InScN2 (space group P4/mmm) by PET-OMat-S (machine-learned potential) (remark: without LO-TO splitting) => top zone-centre optical mode 499 cm-1